Computed values

## W2CrMn (Fm-3m)
HSE06 results
remark: doubtful
shear modulus (VRH average): 159.9 GPa
E_VRH: 410.0 GPa
elastic stiffness constant C11: 532.2 GPa
Poisson's ratio from the Hill-averaged bulk and shear moduli: 0.282
longitudinal acoustic velocity (polycrystalline average): 5.970 km/s
polycrystalline transverse sound velocity: 3.291 km/s

## CaSrPBr (R3m)
r2SCAN results
elastic stiffness constant C13: 19.14 GPa
elastic stiffness constant C33: 53.21 GPa
elastic stiffness constant C44: 18.53 GPa
Poisson's ratio from the Hill-averaged bulk and shear moduli: 0.244
longitudinal acoustic velocity (polycrystalline average): 4.362 km/s
polycrystalline transverse sound velocity: 2.539 km/s

## WAlO4 (Immm), pressurized to 5 GPa
PBEsol results
computed band gap E_g: 0.00 eV

## Ag3ZrF7 (R3m)
PET-MAD-S 1.6 (machine-learned potential) results
formation energy: -2.49 eV atom⁻¹

## CsNaMgPb (Ama2)
PET-OMat-S (machine-learned potential) results
mean atomic volume: 42.2 A^3/atom

## NaHSe (P21/m)
HSE06 results
remark: doubtful
directionally averaged hole effective mass (harmonic mean): 0.684 m_e

## NiAuAg3In (P-6m2)
PBEsol results
formation energy: 0.03 eV atom⁻¹

## PbSb3 (R-3m)
PBEsol results
mean atomic volume: 30.6 A^3/atom

## Ag3Cu5 (Cm)
r2SCAN results
formation energy: 0.12 eV atom⁻¹

## layered perovskite Sr2RuO4 (I4/mmm), at 15 GPa
r2SCAN results
ΔV/V_0: -7.958 %

## corundum-type Mg4Ta2O9, ε_biax = -0.75% in the (0001) plane
HSE06 results
computed minimum direct band gap: 6.051 eV
strain energy: 1.497 meV per atom
average in-plane normal stress (+ tensile, − compressive): -2.845 GPa

## La4As2SbBi (P2/m), uniaxial strain ∥ [100]: +2.4%
HSE06 results
computed band gap E_g: 0.00 eV

## SnHg2STe2 (P-3m1)
mBEEF results
density of states within about 0.2 eV of the Fermi energy: 0.294 states/eV per atom

## Sc2Ni2Zn (Immm), pressurized to 2 GPa
r2SCAN results
a-axis lattice constant: 4.060 Å
cell parameter along the b axis: 5.123 Å
c: 7.421 Å
mass per unit volume: 5.867 g cm⁻³
mean nearest-neighbour (NN) spacing: 2.467 Å
shortest bond length from Ni to its first coordination sphere: 2.337 Å

## Hf2W2SSe7 (P3m1)
r²SCAN+rVV10 results
remark: doubtful: it includes the strain energy of another functional's geometry
formation energy: -0.92 eV atom⁻¹

## SiH8 (I-4m2), at 1 GPa
HSE06+D3 results
computed minimum direct band gap: 8.486 eV
directionally averaged hole effective mass (harmonic mean): 2.363 m_e

## TiWIrCu (Pm)
SevenNet-0 (machine-learned potential) results
remark: doubtful: it relaxed to a cell whose proportions differ from the given one's by over 8%
bulk modulus K: 248 GPa

## Sn3PtS7Te (R3m)
MACE-MPA-0 (machine-learned potential) results
formation energy: -0.35 eV atom⁻¹

## Te2Se (P-3m1)
LDA results
formation energy: 0.00 eV atom⁻¹

## V2OH2F2 (C2/c), sheared by +1.2% between the [010] and [001] axes
HSE06 results
remark: doubtful
average electron effective mass: 2.84 m_e

## CrRu2MgZn (Pmmn), +2.25% biaxial strain in (100), no Poisson relaxation
r²SCAN+SOC results
density of states within about 0.4 eV of the Fermi energy: 0.695 states/eV per atom

## Na3Cu3P2Se2S6 (P1)
PBEsol results
mean atomic volume: 20.6 A^3/atom

## MnOs6Ga (P-6m2)
MACE-MPA-0 (machine-learned potential) results
lowest optical phonon frequency at Γ (imaginary shown as negative): 70.91 cm-1

## HfZr3Sb2P2 (P3m1), ε_biax = -1.5% in the (10-10) plane
PET-OMAD-S (machine-learned potential) results
mean atomic volume: 20.2 A^3/atom

## Au3Cu3Ga2 (Pmmm)
PET-OMat-S (machine-learned potential) results
remark: without LO-TO splitting
ω_max(Γ): 168 cm-1

## Ge6H12N3OP (R3m)
rVV10 results
elastic stiffness constant C13: 9.98 GPa
elastic stiffness constant C33: 25.60 GPa
elastic stiffness constant C44: 5.61 GPa
Poisson's ratio from the Hill-averaged bulk and shear moduli: 0.308

## MoPtSi (Cmmm)
OFR2 results
density of states within about 0.2 eV of the Fermi energy: 0.594 states/eV per atom

## FeNb2S6 (Cm)
vdW-DF-C09 results
computed minimum direct band gap: 1.188 eV

## NbMnC (P-62m)
r2SCAN results
density of states within about 0.2 eV of the Fermi energy: 0.552 states/eV per atom

## Cs2LiNF6 (Fm-3m)
WC results
average electron effective mass: 1.81 m_e

## PbSn2S3 (P-3m1), -2.25% strain along [1-100], no Poisson relaxation
r2SCAN results
mean nearest-neighbour (NN) spacing: 2.876 Å
shortest bond length from S to its first coordination sphere: 2.862 Å
distance from sulfur to the furthest atom in its first coordination sphere: 2.969 Å

## Sb2Ga2SSe5 (Cm), uniaxial strain ∥ [001]: +1.5%
HSE06+D3 results
mean atomic volume: 24.8 A^3/atom